When a neutral In vacancy (site 2 of 2) in Y3Sc3In2N8 [Pm] (32-atom cell) is calculated with DFT-HSE06, the total magnetic moment per cell is 3 μ_B.
When the neutral point defect Vac(Sn) in MgGaSnN3 [Cc] (36-atom cell) is calculated with DFT (LDA), the total magnetic moment per cell is 3.997 μ_B and the maximum local spin moment is 1.047 μ_B.
We ran DFT-PBEsol on the point defect Mn(Fe) in Fe2TiO5 [C2/c] (1 in 8) and found that its total magnetic moment per cell is 1 μ_B and its maximum local spin moment is 3.405 μ_B.
We ran DFT-HSE06 on the point defect Lu(Ti) in baddeleyite-type TiO2 [P21/c] (1 in 8) (remark: doubtful) and found that its total magnetic moment per cell is 0.250 μ_B and its maximum local spin moment is 0.109 μ_B.
We ran DFT (LDA) on the point defect H(O) (6-fold site) in CsNaTiO3 [Cmcm] (1 in 18) and found that its total magnetic moment per cell is 1 μ_B and its maximum local spin moment is 0.876 μ_B.
When the point defect Fe(Al) in α-Al2O3 (1 in 16) is calculated with TASK, the total magnetic moment per cell is 5.002 μ_B and the maximum local spin moment is 4.239 μ_B.
When the point defect Na(Mg) (site 1 of 2) in CsMgH3 [R-3m] (8.33% Na) is calculated with DFT-HSE06 (remark: doubtful), the total magnetic moment per cell is 1 μ_B.
When the neutral point defect Vac(K) in perovskite KNiF3 [Pm-3m] (40-atom cell) is calculated with DFT-PBEsol (remark: doubtful), the total magnetic moment per cell is 0.001 μ_B and the maximum local spin moment is 1.542 μ_B.
We ran MGGAC on the point defect Cd(In) in RaIn2P2 [P63/mmc] (1 in 12) (remark: doubtful: the moment doesn't fit the electron count, so bands are partly filled on this k-mesh) and found that its total magnetic moment per cell is 0.778 μ_B and its maximum local spin moment is 0.119 μ_B.
We ran DFT-PBEsol on a neutral In vacancy (next to 3 As and 1 Sb) in In4Al3As4Sb3 [Cm] (42-atom cell) (remark: doubtful: it relaxed to a cell whose proportions differ from the given one's by over 8%) and found that its total magnetic moment per cell is 0.193 μ_B and its maximum local spin moment is 0.022 μ_B.
We ran TASK on Ga substituting for Mn in K6MnTe4 [P63mc] (1 in 4) and found that its total magnetic moment per cell is 16 μ_B and its maximum local spin moment is 4.524 μ_B.
When the point defect Sn(Al) (site 2 of 2) in In3AlN4 [P3m1] (25% Sn) is calculated with DFT-PBEsol (remark: doubtful), the total magnetic moment per cell is 0.118 μ_B and the maximum local spin moment is 0.023 μ_B.